hexagonal Be4MoO7 in P63mc, temperature: 300 / Boltzmann equation in the hybrid HSE06 / direction-averaged lattice thermal conductivity κ_lat at 300 K from the HSE06 phonon BTE: 27.04 W/m-K / lowest directional lattice thermal conductivity at 300 K from the Boltzmann transport equation with HSE06: 25.97 W/m-K / ratio of κL along the most conductive direction to that along the least conductive at 300 K (Boltzmann transport, HSE06): 1.12 / average phonon linewidth-to-frequency ratio at 300 K from the Boltzmann transport equation with HSE06: 0.77 % / off-diagonal share of the lattice thermal conductivity at 300 K in an HSE06 BTE calculation: 1.91 %
triclinic ZnHf2Zr3Ta2O16 in P1, temperature: 300 / Boltzmann equation in the hybrid HSE06 / direction-averaged lattice thermal conductivity κ_lat at 300 K from the HSE06 phonon BTE: 3.73 W/m-K / lowest directional lattice thermal conductivity at 300 K from the Boltzmann transport equation with HSE06: 3.05 W/m-K / ratio of κL along the most conductive direction to that along the least conductive at 300 K (Boltzmann transport, HSE06): 1.44 / average phonon linewidth-to-frequency ratio at 300 K from the Boltzmann transport equation with HSE06: 2.50 % / off-diagonal share of the lattice thermal conductivity at 300 K in an HSE06 BTE calculation: 19.52 %
rhombohedral In6WO12 in R-3, temperature: 300 / Boltzmann equation in the hybrid HSE06 / direction-averaged lattice thermal conductivity κ_lat at 300 K from the HSE06 phonon BTE: 3.07 W/m-K / lowest directional lattice thermal conductivity at 300 K from the Boltzmann transport equation with HSE06: 2.88 W/m-K / ratio of κL along the most conductive direction to that along the least conductive at 300 K (Boltzmann transport, HSE06): 1.20 / average phonon linewidth-to-frequency ratio at 300 K from the Boltzmann transport equation with HSE06: 4.66 % / off-diagonal share of the lattice thermal conductivity at 300 K in an HSE06 BTE calculation: 23.53 %
zinc blende ZnO, temperature: 300 / Boltzmann equation in the hybrid HSE06 / direction-averaged lattice thermal conductivity κ_lat at 300 K from the HSE06 phonon BTE: 59.47 W/m-K / lowest directional lattice thermal conductivity at 300 K from the Boltzmann transport equation with HSE06: 59.47 W/m-K / ratio of κL along the most conductive direction to that along the least conductive at 300 K (Boltzmann transport, HSE06): 1.00 / average phonon linewidth-to-frequency ratio at 300 K from the Boltzmann transport equation with HSE06: 0.82 % / off-diagonal share of the lattice thermal conductivity at 300 K in an HSE06 BTE calculation: 0.66 %; vs lab value: ZnO (wurtzite, P63mc): thermal conductivity = 60 W/(m K) (300 K)
orthorhombic ZrSnO4 in Cmmm, temperature: 300 / Boltzmann equation in the hybrid HSE06 / direction-averaged lattice thermal conductivity κ_lat at 300 K from the HSE06 phonon BTE: 30.16 W/m-K / lowest directional lattice thermal conductivity at 300 K from the Boltzmann transport equation with HSE06: 24.27 W/m-K / ratio of κL along the most conductive direction to that along the least conductive at 300 K (Boltzmann transport, HSE06): 1.68 / average phonon linewidth-to-frequency ratio at 300 K from the Boltzmann transport equation with HSE06: 1.27 % / off-diagonal share of the lattice thermal conductivity at 300 K in an HSE06 BTE calculation: 1.00 %
NaSi2P3 in Cmc21, temperature: 300 / Boltzmann equation in the hybrid HSE06 / direction-averaged lattice thermal conductivity κ_lat at 300 K from the HSE06 phonon BTE: 4.72 W/m-K / lowest directional lattice thermal conductivity at 300 K from the Boltzmann transport equation with HSE06: 3.87 W/m-K / ratio of κL along the most conductive direction to that along the least conductive at 300 K (Boltzmann transport, HSE06): 1.44 / average phonon linewidth-to-frequency ratio at 300 K from the Boltzmann transport equation with HSE06: 2.45 % / off-diagonal share of the lattice thermal conductivity at 300 K in an HSE06 BTE calculation: 6.25 %
Ga2Ti2O7 in C2/m, temperature: 300 / Boltzmann equation in the hybrid HSE06 / direction-averaged lattice thermal conductivity κ_lat at 300 K from the HSE06 phonon BTE: 5.91 W/m-K / smallest principal value of the lattice thermal conductivity tensor at 300 K (HSE06): 2.75 W/m-K / κL,max/κL,min (HSE06, 300 K): 3.8 / mean fractional phonon linewidth ⟨Γ/ω⟩ at T = 300 K from HSE06: 3.9 % / off-diagonal share of the lattice thermal conductivity at 300 K in an HSE06 BTE calculation: 11.88 %
BiMnTiO5 in Pbam, temperature: 300 / Boltzmann equation in the hybrid HSE06 (remark: without scattering by spins) / direction-averaged lattice thermal conductivity κ_lat at 300 K from the HSE06 phonon BTE: 2.17 W/m-K / lowest directional lattice thermal conductivity at 300 K from the Boltzmann transport equation with HSE06: 1.76 W/m-K / ratio of κL along the most conductive direction to that along the least conductive at 300 K (Boltzmann transport, HSE06): 1.57
monoclinic Mg2Zr2(TeO6)(BO3)2 in C2, temperature: 300 / Boltzmann equation in the hybrid HSE06 / direction-averaged lattice thermal conductivity κ_lat at 300 K from the HSE06 phonon BTE: 6.90 W/m-K / smallest principal value of the lattice thermal conductivity tensor at 300 K (HSE06): 6.40 W/m-K / ratio of κL along the most conductive direction to that along the least conductive at 300 K (Boltzmann transport, HSE06): 1.15 / average phonon linewidth-to-frequency ratio at 300 K from the Boltzmann transport equation with HSE06: 1.27 % / off-diagonal share of the lattice thermal conductivity at 300 K in an HSE06 BTE calculation: 4.77 %
tetragonal ZnGa2SnN4 in I-4, temperature: 300, grain: 20 / Boltzmann equation in the hybrid HSE06 / direction-averaged lattice thermal conductivity κ_lat at 300 K from the HSE06 phonon BTE: 65.71 W/m-K / lowest directional lattice thermal conductivity at 300 K from the Boltzmann transport equation with HSE06: 65.23 W/m-K / ratio of κL along the most conductive direction to that along the least conductive at 300 K (Boltzmann transport, HSE06): 1.02 / average phonon linewidth-to-frequency ratio at 300 K from the Boltzmann transport equation with HSE06: 0.32 % / off-diagonal share of the lattice thermal conductivity at 300 K in an HSE06 BTE calculation: 0.12 % / isotropically averaged κph for 20 nm grains at 300 K at the HSE06 level: 8.9 W/m-K
monoclinic FePtSb6 in C2/m, temperature: 300, grain: 50 / Boltzmann equation in the hybrid HSE06 (remark: k-mesh untested) / direction-averaged lattice thermal conductivity κ_lat at 300 K from the HSE06 phonon BTE: 13.72 W/m-K / lowest directional lattice thermal conductivity at 300 K from the Boltzmann transport equation with HSE06: 13.13 W/m-K / ratio of κL along the most conductive direction to that along the least conductive at 300 K (Boltzmann transport, HSE06): 1.11 / isotropically averaged κph for 50 nm grains at 300 K at the HSE06 level: 3.5 W/m-K
KCuIn2O4 in P-3m1, temperature: 300, grain: 50 / Boltzmann equation in the hybrid HSE06 / direction-averaged lattice thermal conductivity κ_lat at 300 K from the HSE06 phonon BTE: 9.47 W/m-K / lowest directional lattice thermal conductivity at 300 K from the Boltzmann transport equation with HSE06: 6.34 W/m-K / ratio of κL along the most conductive direction to that along the least conductive at 300 K (Boltzmann transport, HSE06): 1.74 / average phonon linewidth-to-frequency ratio at 300 K from the Boltzmann transport equation with HSE06: 1.79 % / off-diagonal share of the lattice thermal conductivity at 300 K in an HSE06 BTE calculation: 2.16 % / isotropically averaged κph for 50 nm grains at 300 K at the HSE06 level: 5.4 W/m-K